r²SCAN on HSE06 geometries predicts that a native silicon interstitial in beta-Si3N4 (space group P6_3/m) (charge -1, spin 1/2, about Cs symmetry, nucleus: N with 4 Si at 1.80 to 2.08 Å, 2.08 Å from the atom with the most spin) (remark: in a test radical the isotropic part was over 25% off the all-electron value) has an isotropic ¹⁴N hyperfine coupling a of 1.19 MHz and an axial ¹⁴N hyperfine coupling b (A∥ = a + 2b) of 0.63 MHz.